HfZr2N3 (space group I4/mmm) / r2SCAN / lowest optical phonon at the zone centre (negative if imaginary) 143.0 cm⁻¹